First-principles data

With PBEsol, we obtain for Cu7Sn (space group #225) a ΔH_f of 0.03 eV atom⁻¹. With MACE-MPA-0 (machine-learned potential), we obtain for SrZn2Ag3 (space group #191) an isotropic shear modulus μ (Hill approximation) of 23.53 GPa, a VRH-averaged elastic modulus E of 61.21 GPa, an elastic stiffness coefficient c11 of 77.53 GPa, an elastic stiffness coefficient c12 of 31.34 GPa, an elastic stiffness coefficient c13 of 39.39 GPa and an elastic stiffness coefficient c33 of 89.07 GPa. With HSE06, we obtain for NbP4 (space group C2/c) an electronic density of states near the Fermi level (within about 0.2 eV) of 0.303 states/eV per atom. Calculations on FrLuSe2 (space group R-3m) (+1.6% biaxial strain in the (10-10) plane) with PBEsol yield a lowest optical-branch frequency at the BZ center (negative for an imaginary mode) of 40.99 cm^-1, an orientationally averaged electronic relative permittivity ε_r,∞ of 6.199 and a static refractive index n(0) averaged over directions of 2.490. With r2SCAN+rVV10, we obtain for Ge2S3Te (space group #156) an average volume per atom of 21.6 A^3/atom. Calculations on Mg2SnSiN4 (space group #82) with r²SCAN yield a B_0 of 158 GPa. Calculations on Y3Sc2GaN6 (space group #156) with r²SCAN yield a m_e* of 0.30 m_0. Calculations on GeF2 (space group #19) with LDA (remark: without LO-TO splitting) yield a highest Γ-point phonon frequency of 458 cm^-1. Calculations on IrZn2Ge (space group #194) with r²SCAN yield a lattice parameter along the a axis of 4.155 Å, a length of lattice vector c of 8.249 Å, a mass per unit volume of 10.65 g/cc and a nearest-neighbor distance averaged over all atoms of 2.519 Å. With r2SCAN+SOC, we obtain for Sc2NbAlC (space group P4/mmm) a calculated VBM–CBM gap of 0.00 eV. Calculations on PdAu2Zn (space group #119) with r²SCAN (remark: without LO-TO splitting) yield a highest Γ-point phonon frequency of 167 cm^-1. With r²SCAN, we obtain for SnGe3 (space group #115) (+1% biaxial strain in the (001) plane, other dimensions held) a nearest-neighbor distance averaged over all atoms of 2.547 Å, a min. Sn–1NN distance of 2.635 Å and a largest Sn–ligand distance in the first coordination shell of 2.635 Å. With r2SCAN+rVV10, we obtain for Ba8Ni3Pt (space group #166) an electronic density of states near the Fermi level (within about 0.4 eV) of 0.637 states/eV per atom and an alloy formation enthalpy from the R-3m parent compounds Ba2Pt and Ba2Ni of 2.823 meV/atom. With LDA, we obtain for Pb4SnS3Se2 (space group #44) (remark: doubtful: it includes the strain energy of another functional's geometry) a ΔH_f of -0.53 eV atom⁻¹. With r2SCAN+D4, we obtain for Al2In3N5 (space group #44) a calculated VBM–CBM gap of 1.11 eV. In experiments on Al0.40In0.60N (alloy, P63mc), the optical gap is 2.3 eV (film, 298 K, apparent gap, high residual carrier concentration, optical transmittance). With SevenNet-0 (machine-learned potential), we obtain for SrNiSnN (space group #129) an elastic stiffness coefficient c44 of 26.99 GPa, a Voigt-Reuss-Hill Poisson ratio ν_VRH of 0.355, a polycrystalline longitudinal sound velocity of 4.315 km s⁻¹, a transverse sound velocity v_t of the polycrystalline aggregate of 2.048 km s⁻¹ and a θ_D^el of 258.9 K. Calculations on SnGe3S2Se2 (space group #160) with HSE12s (remark: doubtful: it relaxed to a cell whose proportions differ from the given one's by over 8%) yield a calculated VBM–CBM gap of 0.47 eV. With r2SCAN+D3(BJ), we obtain for 2H-TaSe2 (space group #194) (+0.8% uniaxial strain along [1-100]) a lowest optical-branch frequency at the BZ center (negative for an imaginary mode) of 17.22 cm^-1. With LDA, we obtain for Pt3Si (space group #221) (remark: without LO-TO splitting) a highest Γ-point phonon frequency of 203 cm^-1. Calculations on KInRuH6 (space group #149) with PBEsol yield a lowest optical-branch frequency at the BZ center (negative for an imaginary mode) of 68.61 cm^-1. With Stillinger-Weber (force field), we obtain for HgZn2SeTe2 (space group #44) a B_0 of 54 GPa. Calculations on Ga2Se2S (space group #8) (-4.5% biaxial strain in the (100) plane) with r2SCAN+D3(BJ)-ATM yield a calculated VBM–CBM gap of 1.30 eV. With HSE06, we obtain for Be2Mg2SeTe3 (space group R3m) a B_0 of 49 GPa. With r²SCAN, we obtain for ZnPb4S2Te3 (space group R3m) a m_e* of 0.79 m_0. Calculations on InGa5As6 (space group #156) with GFN1-xTB (tight binding) yield an isotropic shear modulus μ (Hill approximation) of 27.31 GPa, a VRH-averaged elastic modulus E of 70.95 GPa, an elastic stiffness coefficient c11 of 97.79 GPa, an elastic stiffness coefficient c12 of 41.42 GPa, an elastic stiffness coefficient c13 of 31.75 GPa and an elastic stiffness coefficient c33 of 124.4 GPa. Calculations on Nb6C2ON3 (space group #8) with PBEsol yield a polycrystalline longitudinal sound velocity of 8.116 km s⁻¹, a transverse sound velocity v_t of the polycrystalline aggregate of 4.633 km s⁻¹ and a θ_D^el of 679.6 K. With r2SCAN+rVV10, we obtain for CrHfWN3 (space group #156) an average volume per atom of 10.0 A^3/atom. Calculations on In3AsS3 (space group Cm) (+4.5% uniaxial strain along [001], other dimensions held) with LDA yield a calculated VBM–CBM gap of 0.00 eV. With PBEsol, we obtain for Co4AlIn2Ge (space group #47) (+3% biaxial strain in the (001) plane) an electronic density of states near the Fermi level (within about 0.2 eV) of 0.552 states/eV per atom, a spin polarisation near the Fermi level of 26.42 %, a highest spin moment of any atom of 0.633 μB, a strain energy of 19.64 meV/atom and an average of the two in-plane principal stresses (tension taken as positive) of 7.480 GPa. Calculations on Ge2Si3C2 (space group #160) (at 6 GPa) with MACE-MPA-0 (machine-learned potential) yield an average volume per atom of 14.3 A^3/atom. With HSE06, we obtain for elpasolite Cs2KAlF6 (space group Fm-3m) a calculated VBM–CBM gap of 9.15 eV. Calculations on Ba3Sr (space group Fm-3m) with AM05 yield an electronic density of states near the Fermi level (within about 0.2 eV) of 1.489 states/eV per atom and a mean carrier speed at the Fermi energy of 2.531 10⁵ m/s.